We ran r2SCAN meta-GGA on orthorhombic Gd3Cu4Sn4 (#71) and found that its reflectance (450 nm) is 50 %, its reflectance (550 nm) is 48 %, its reflectance (633 nm) is 49 % and its reflectance (650 nm) is 49 %. When tetragonal Mg2NbPt3 (#123) is calculated with r2SCAN meta-GGA, the reflectance (450 nm) is 55 %, the reflectance (550 nm) is 57 %, the reflectance (633 nm) is 67 % and the reflectance (650 nm) is 68 %. When monoclinic RhIrZn2 (#8) is calculated with r2SCAN meta-GGA, the reflectance (450 nm) is 62 %, the reflectance (550 nm) is 61 %, the reflectance (633 nm) is 59 % and the reflectance (650 nm) is 59 %. We ran r2SCAN meta-GGA on tetragonal La2AuGa (#123) and found that its reflectance (450 nm) is 59 %, its reflectance (550 nm) is 61 %, its reflectance (633 nm) is 62 % and its reflectance (650 nm) is 63 %. We ran r2SCAN meta-GGA on orthorhombic Ti2AgAu (#51) and found that its reflectance (450 nm) is 45 %, its reflectance (550 nm) is 62 %, its reflectance (633 nm) is 64 % and its reflectance (650 nm) is 64 %. When Sr2Pt4In3Bi (P-4m2) is calculated with r2SCAN meta-GGA, the reflectance (450 nm) is 51 %, the reflectance (550 nm) is 64 %, the reflectance (633 nm) is 69 % and the reflectance (650 nm) is 70 %. We ran r2SCAN meta-GGA on tetragonal CaY2In3 (#123) and found that its reflectance (450 nm) is 63 %, its reflectance (550 nm) is 63 %, its reflectance (633 nm) is 59 % and its reflectance (650 nm) is 58 %. We ran r2SCAN meta-GGA on orthorhombic PtSbS (#29) and found that its reflectance (450 nm) is 41 %, its reflectance (550 nm) is 44 %, its reflectance (633 nm) is 49 % and its reflectance (650 nm) is 49 %. We ran r2SCAN+rVV10 on Ba3Rh2Bi4 (C2/m) and found that its reflectance (450 nm) is 43 %, its reflectance (550 nm) is 46 %, its reflectance (633 nm) is 48 % and its reflectance (650 nm) is 48 %. We ran r2SCAN meta-GGA on B2 TmMg (Pm-3m) and found that its reflectance (450 nm) is 52 %, its reflectance (550 nm) is 55 %, its reflectance (633 nm) is 57 % and its reflectance (650 nm) is 57 %. When Sr2CaInO (P4/mmm) is calculated with r2SCAN+rVV10, the reflectance (450 nm) is 37 %, the reflectance (550 nm) is 35 %, the reflectance (633 nm) is 33 % and the reflectance (650 nm) is 32 %. When BaAgIn2Sn (Imm2) is calculated with r2SCAN meta-GGA, the reflectance (450 nm) is 56 %, the reflectance (550 nm) is 57 %, the reflectance (633 nm) is 56 % and the reflectance (650 nm) is 55 %.